crystal; symmetry; functional; remark; result
Nd4Bi3Te; I4/mmm; r2SCAN+rVV10; 100% if the elements aren't told apart; share of the equilibrium shape on its main form of face 67 %
Ta2W2O11; R-3m; DD-r2SCANH with spin-orbit coupling; -; excess of the least direct gap over the band gap by DD-r2SCANH 0.00 eV
CaAs2O6; P-31m; HSEsol; -; "computed least direct gap 6.35 eV; density 4.71 g/cm³; energy above competing phases -93 meV/atom"
Ti4N5; I4/m; r2SCAN; -; "shear modulus 167 GPa; Young's modulus 406 GPa"
MnNi2Pt3; P4/mmm; r2SCAN; the magnetic order is undecided; "largest atomic moment 3.94 μB; magnetisation 0.18 T; size of the spin polarisation at Fermi level 17 %; lead of parallel spins over the best other order -1 meV per magnetic atom"
RhPt6Ge(191) surface; Cmcm; r2SCAN; -; surface energy 1.60 J/m²
Si2(CN2)N2; Aea2; HSEsol; -; computed band gap 5.70 eV
Co2GaAl(110) surface; Fm-3m; r2SCAN; -; surface energy 2.00 J/m²